First-principles data

vacuum-separated HfO2 (010) slab containing 6 cation planes and constructed from the non-centrosymmetric orthorhombic structure (space group Pca2_1), polar axis c, 2×1 cell, bare, doped with 1 Si for Hf per 53 Å² cell, dopants in the outermost cation layer at the face with the higher vacuum level before doping | one-shot HSE06 on r2SCAN+rVV10 orbitals and geometries (remark: the same calculation in r2SCAN+rVV10 missed its lab check) | seg. energy vs. mid-slab position (negative = favourable) -1.497 eV per Si